AlSiSe3 in R-3 by r²SCAN+rVV10 => hole mass in the heaviest direction 1.05 mₑ, holes' distance to the next band at their edge 0.87 eV, electrons' least distance to the next band, among the states near their edge 0.89 eV, holes' least distance to the next band, among the states near their edge 0.56 eV, mean hole mass within the layers 1.05 mₑ
Pb2P2Se6 in R-3 by r²SCAN+rVV10 => hole mass in the heaviest direction 0.76 mₑ, holes' distance to the next band at their edge 0.44 eV, electrons' least distance to the next band, among the states near their edge 0.80 eV, holes' least distance to the next band, among the states near their edge 0.26 eV
Sr2CuZn2P3 in P63/mmc by r2SCAN => hole mass in the heaviest direction 3.95 mₑ, holes' distance to the next band at their edge 0.00 eV, complexity factor of the electrons 3.2
BaCN2 in R-3m by r2SCAN => hole mass in the heaviest direction 1.953 mₑ, holes' distance to the next band at their edge 0.00 eV
ZrSnO4 (zirconium tin oxide) in Pmn21 by r²SCAN+rVV10 => hole mass in the heaviest direction 1.99 mₑ, holes' distance to the next band at their edge 0.64 eV, electrons' least distance to the next band, among the states near their edge 1.13 eV, holes' least distance to the next band, among the states near their edge 0.31 eV
VO in Pmmn by r²SCAN+rVV10 => hole mass in the heaviest direction 17.49 mₑ, holes' distance to the next band at their edge 0.03 eV, electrons' least distance to the next band, among the states near their edge 0.00 eV, holes' least distance to the next band, among the states near their edge 0.00 eV
MgCuP (magnesium copper phosphide) in Pnma by r²SCAN+rVV10 => hole mass in the heaviest direction 2.97 mₑ, holes' distance to the next band at their edge 0.17 eV, electrons' least distance to the next band, among the states near their edge 0.86 eV, holes' least distance to the next band, among the states near their edge 0.09 eV, distance from the electrons' edge to the other spin's 0.00 eV, distance from the holes' edge to the other spin's 0.00 eV
Sc2CI2 in R-3m by r²SCAN+rVV10 => hole mass in the heaviest direction 3.12 mₑ, holes' distance to the next band at their edge 0.00 eV, electrons' least distance to the next band, among the states near their edge 2.16 eV, holes' least distance to the next band, among the states near their edge 0.00 eV, mean hole mass within the layers 0.47 mₑ
orthorhombic Sb2O3 in Pccn by r2SCAN => hole mass in the heaviest direction 1.62 mₑ, holes' distance to the next band at their edge 0.22 eV, electrons' least distance to the next band, among the states near their edge 0.00 eV, holes' least distance to the next band, among the states near their edge 0.11 eV, distance from the electrons' edge to the other spin's 0.00 eV, distance from the holes' edge to the other spin's 0.00 eV
LaSnSbO6 in P312 by r2SCAN => hole mass in the heaviest direction 4.98 mₑ, holes' distance to the next band at their edge 0.41 eV, electrons' least distance to the next band, among the states near their edge 1.44 eV, holes' least distance to the next band, among the states near their edge 0.04 eV
BiCd2As3Cl4 in Pm by r²SCAN+D4 (remark: or more) => hole mass in the heaviest direction 50 mₑ
Li10Hf2MoN8 in P21 by r2SCAN (remark: or more) => hole mass in the heaviest direction 50 mₑ